Calculated properties

According to HSE, stannite Cu2HgGeTe4 has a HSE06 conduction-band complexity factor of 1.5, a minimum eigenvalue of the electron effective mass tensor at the HSE06 level of 0.14 mₑ, a HSE06 conduction-band effective mass in the heavy-mass direction of 0.16 mₑ, a min[E_CB2(k) − E_CB1(k)] for k near the CBM (HSE06) of 1.43 eV, an assured electron Fermi-surface complexity factor Nv*K* at the HSE06 level of 0.7 and an assured conduction-band density of states effective mass at the HSE06 level of 0.04 mₑ.
At the HSE level, orthorhombic Cu2SiO3 (Cmc21) shows a HSE06 conduction-band complexity factor of 1, a minimum eigenvalue of the electron effective mass tensor at the HSE06 level of 0.56 mₑ, a HSE06 conduction-band effective mass in the heavy-mass direction of 1.13 mₑ, a min[E_CB2(k) − E_CB1(k)] for k near the CBM (HSE06) of 2.16 eV, an assured electron Fermi-surface complexity factor Nv*K* at the HSE06 level of 1 and an assured conduction-band density of states effective mass at the HSE06 level of 0.73 mₑ.
According to HSE, orthorhombic Si2Se (Cmcm) has a HSE06 conduction-band complexity factor of 4.6, a minimum eigenvalue of the electron effective mass tensor at the HSE06 level of 0.14 mₑ, a HSE06 conduction-band effective mass in the heavy-mass direction of 46.76 mₑ, a min[E_CB2(k) − E_CB1(k)] for k near the CBM (HSE06) of 0.67 eV, an assured electron Fermi-surface complexity factor Nv*K* at the HSE06 level of 4.6 and an assured conduction-band density of states effective mass at the HSE06 level of 0.88 mₑ.
At the HSE level, orthorhombic Ba2BiInSe5 (Cmc21) shows a HSE06 conduction-band complexity factor of 1.8, a minimum eigenvalue of the electron effective mass tensor at the HSE06 level of 0.27 mₑ, a HSE06 conduction-band effective mass in the heavy-mass direction of 3.55 mₑ, a min[E_CB2(k) − E_CB1(k)] for k near the CBM (HSE06) of 0.02 eV, an assured electron Fermi-surface complexity factor Nv*K* at the HSE06 level of 1.1 and an assured conduction-band density of states effective mass at the HSE06 level of 0.51 mₑ.
According to HSE, rhombohedral LuBiO3 (R3c) has a HSE06 conduction-band complexity factor of 2.7, a minimum eigenvalue of the electron effective mass tensor at the HSE06 level of 0.89 mₑ, a HSE06 conduction-band effective mass in the heavy-mass direction of 0.90 mₑ, a min[E_CB2(k) − E_CB1(k)] for k near the CBM (HSE06) of 0.27 eV, an assured electron Fermi-surface complexity factor Nv*K* at the HSE06 level of 2.7 and an assured conduction-band density of states effective mass at the HSE06 level of 1.71 mₑ.
At the HSE level, CuInSnSe4 (I-4) shows a HSE06 conduction-band complexity factor of 0.9, a minimum eigenvalue of the electron effective mass tensor at the HSE06 level of 0.14 mₑ, a HSE06 conduction-band effective mass in the heavy-mass direction of 0.20 mₑ, a min[E_CB2(k) − E_CB1(k)] for k near the CBM (HSE06) of 1.36 eV, an assured electron Fermi-surface complexity factor Nv*K* at the HSE06 level of 0.9 and an assured conduction-band density of states effective mass at the HSE06 level of 0.15 mₑ.
According to HSE, hexagonal La3AgGeS7 (P63) has a HSE06 conduction-band complexity factor of 2, a minimum eigenvalue of the electron effective mass tensor at the HSE06 level of 0.60 mₑ, a HSE06 conduction-band effective mass in the heavy-mass direction of 1.43 mₑ, a min[E_CB2(k) − E_CB1(k)] for k near the CBM (HSE06) of 0.37 eV, an assured electron Fermi-surface complexity factor Nv*K* at the HSE06 level of 2 and an assured conduction-band density of states effective mass at the HSE06 level of 1.57 mₑ.
At the HSE level, trigonal BaZnO2 (P3121) shows a HSE06 conduction-band complexity factor of 1, a minimum eigenvalue of the electron effective mass tensor at the HSE06 level of 0.37 mₑ, a HSE06 conduction-band effective mass in the heavy-mass direction of 0.41 mₑ, a min[E_CB2(k) − E_CB1(k)] for k near the CBM (HSE06) of 1.47 eV, an assured electron Fermi-surface complexity factor Nv*K* at the HSE06 level of 1 and an assured conduction-band density of states effective mass at the HSE06 level of 0.39 mₑ.
According to HSE, triclinic CuIn3Se5 (P1) has a HSE06 conduction-band complexity factor of 0.9, a minimum eigenvalue of the electron effective mass tensor at the HSE06 level of 0.13 mₑ, a HSE06 conduction-band effective mass in the heavy-mass direction of 0.15 mₑ, a min[E_CB2(k) − E_CB1(k)] for k near the CBM (HSE06) of 2.51 eV, an assured electron Fermi-surface complexity factor Nv*K* at the HSE06 level of 0.9 and an assured conduction-band density of states effective mass at the HSE06 level of 0.13 mₑ.
According to HSE, orthorhombic BaIn2Sb4 (Pnma) has a HSE06 conduction-band complexity factor of 3.5, a minimum eigenvalue of the electron effective mass tensor at the HSE06 level of 0.10 mₑ, a HSE06 conduction-band effective mass in the heavy-mass direction of 0.98 mₑ, a min[E_CB2(k) − E_CB1(k)] for k near the CBM (HSE06) of 0.00 eV, an assured electron Fermi-surface complexity factor Nv*K* at the HSE06 level of 3.5 and an assured conduction-band density of states effective mass at the HSE06 level of 0.53 mₑ.
According to HSE, cubic MgMo2O4 (Fd-3m) (remark: without spin-orbit coupling) has a HSE06 conduction-band complexity factor of 1.1, a minimum eigenvalue of the electron effective mass tensor at the HSE06 level of 3.77 mₑ, a HSE06 conduction-band effective mass in the heavy-mass direction of 3.77 mₑ, a min[E_CB2(k) − E_CB1(k)] for k near the CBM (HSE06) of 0.19 eV, an assured electron Fermi-surface complexity factor Nv*K* at the HSE06 level of 1.1 and an assured conduction-band density of states effective mass at the HSE06 level of 3.62 mₑ.
At the HSE level, tetragonal CuIn2AsTe2 (I-4m2) shows a HSE06 conduction-band complexity factor of 0.8, a minimum eigenvalue of the electron effective mass tensor at the HSE06 level of 0.06 mₑ, a HSE06 conduction-band effective mass in the heavy-mass direction of 0.06 mₑ, a min[E_CB2(k) − E_CB1(k)] for k near the CBM (HSE06) of 1.36 eV, an assured electron Fermi-surface complexity factor Nv*K* at the HSE06 level of 0.8 and an assured conduction-band density of states effective mass at the HSE06 level of 0.05 mₑ.
According to HSE, orthorhombic Zn2BeO3 (Cmc21) has a HSE06 conduction-band complexity factor of 1, a minimum eigenvalue of the electron effective mass tensor at the HSE06 level of 0.34 mₑ, a HSE06 conduction-band effective mass in the heavy-mass direction of 0.36 mₑ, an assured electron Fermi-surface complexity factor Nv*K* at the HSE06 level of 1, an assured conduction-band density of states effective mass at the HSE06 level of 0.34 mₑ and a min[E_CB2(k) − E_CB1(k)] for k near the CBM (HSE06, up to 5 eV) of 4.16 eV.
According to HSE, tetragonal CuAl3Sb2Se2 (P-4m2) has a HSE06 conduction-band complexity factor of 0.9, a minimum eigenvalue of the electron effective mass tensor at the HSE06 level of 0.17 mₑ, a HSE06 conduction-band effective mass in the heavy-mass direction of 0.19 mₑ, a min[E_CB2(k) − E_CB1(k)] for k near the CBM (HSE06) of 0.51 eV, an assured electron Fermi-surface complexity factor Nv*K* at the HSE06 level of 0.9 and an assured conduction-band density of states effective mass at the HSE06 level of 0.16 mₑ.
At the HSE level, orthorhombic MgGa2SiN4 (Pmn21) shows a HSE06 conduction-band complexity factor of 1, a minimum eigenvalue of the electron effective mass tensor at the HSE06 level of 0.27 mₑ, a HSE06 conduction-band effective mass in the heavy-mass direction of 0.30 mₑ, a min[E_CB2(k) − E_CB1(k)] for k near the CBM (HSE06) of 2.03 eV, an assured electron Fermi-surface complexity factor Nv*K* at the HSE06 level of 1 and an assured conduction-band density of states effective mass at the HSE06 level of 0.28 mₑ.